First-principles data

At the r2SCAN+rVV10 level, NiScAlS$_{4}$ (Cc) shows a largest local moment of 1.39 μ_B, a μ_0M_s of 0.00 T and an energy of the lowest non-ferromagnetic order relative to the ferromagnetic state of -20 meV per magnetic atom. At the r2SCAN+rVV10 level, LaTiSbS$_{6}$ (P2$_{1}$/m) shows a theoretical density of 4.28 g/cm^3, an energy above the convex hull of competing phases of 126 meV/atom and an atomisation energy per atom of 4.58 eV atom⁻¹. At the r2SCAN+U level, Bi$_{2}$NiMnO$_{6}$ (C2/c) shows a bulk elastic modulus of 137 GPa. At the r2SCAN+rVV10 level, Co$_{3}$In$_{3}$P$_{4}$ (P2$_{1}$) shows a theoretical density of 6.61 g/cm^3, an energy above the convex hull of competing phases of 70 meV/atom, an atomisation energy per atom of 4.03 eV atom⁻¹ and a total density of states (TDOS) at E$_{F}$ of 0.28 per eV per atom.